Calculated properties

CsHgBiF6 [P312], (11-20) facet, film thickness 12.5 Å by GGA-PBEsol => electron affinity 3.2 eV
BeAs2 [C2/c], Li atom occupying a Be lattice site (Li_{Be}) (site 1 of 2), 6.25% Li substitution by HSE => calculated widest gap near the Fermi level 0.799 eV, calculated gap between filled and empty levels 0.000 eV
LiNbO3-type MgTiO3 [R3c], Fe substituting for Mg, 1 in 8 by r²SCAN => substitution energy 3.5 eV
Ba3Cr2O8 [R-3m], Sr atom occupying a Ba lattice site (Sr_{Ba}) (6-fold site), 1 out of 6 by r²SCAN (remark: doubtful: the cells may differ in a second way, such as a distortion that only some of them made, so their differences needn't come from the stated change) => density of states within about 0.4 eV of the Fermi level 0.258 states/eV per atom
Sr4CaS5 [I4/mmm], (100) facet, film thickness 6.3 Å by r²SCAN => ionization energy 3.9 eV
PbMn2I6 [C2/m], freestanding sheet, 2 ML by HSE06+D3 => calculated band gap 3.5 eV
NbFeNiGa [F-43m], neutral Nb on the Fe site (Nb_{Fe}), 32-atom simulation cell, with respect to the elemental phases by SevenNet-l3i5 (machine-learned potential) => formation energy 1.9 eV
Pd2AuIn2, (100) film, about 11 Å thick (on the ordered crystal's own axes), with Sn for the outermost In by GGA-PBEsol => work function 4.6 eV
MnAg4Pt4 [Cm] by r²SCAN => density of states within about 0.4 eV of the Fermi level 0.455 states/eV per atom, spin polarisation near the Fermi level -0.60 %, largest spin moment on one atom 4.114 μB
Y5ScAl4 [P4/mmm], (110) surface, 10.1 Å film by HSE => calculated band gap 0.0 eV
Cs4CrSe4 [I-42m] by vdW-DF2 => calculated band gap 0.7 eV
Ba8Sr6Ir [R-3], La atom occupying a Ba lattice site (La_{Ba}) (12-fold site), 1 out of 16 by r²SCAN => density of states within about 0.4 eV of the Fermi level 1.313 states/eV per atom
LaScZn8Ga4 [C2/m] by r²SCAN => formation energy -0.3 eV per atom
CrMnFeNi5 [Immm] by PET-OMat-S (machine-learned potential) => formation energy 0.0 eV per atom
cubic TaC, Cd atom occupying a Ta lattice site (Cd_{Ta}), 1 out of 27 by HSE => density of states within about 0.4 eV of the Fermi level 0.225 states/eV per atom
HfZrCTe [P-3m1], Ti atom occupying a Hf lattice site (Ti_{Hf}), 1 out of 8 by r²SCAN+SOC (remark: doubtful: it includes the strain energy of another functional's geometry) => substitution energy 0.3 eV